First-principles data

* triclinic Al4 Ba1 O8 Sr1 [P1, no. 1]: SevenNet-0+D3(BJ) (machine-learned potential) (remark: doubtful: the cell and its end members may not have kept one structure) formation energy referenced to the C2 phases of SrAl2O4 and BaAl2O4 6.221 meV atom⁻¹